First-principles data

compound; symmetry; system; experiment; theory; calculated VBM–CBM gap [eV]
zinc-blende BP; F-43m; -; band gap = 2.0 eV (zinc blende); GW (G₀W₀@HSE06); 2.26
trigonal NbTi2RuN4; P3m1; in the NbMo2RuN4 lattice; -; PBEsol; 0.00
monoclinic W2V2Si3Ge; Pm; -; -; WC; 0.00
rhombohedral Ag2SnBr6; R-3; at 4 gigapascals; -; DD-RSH-CAM; 3.18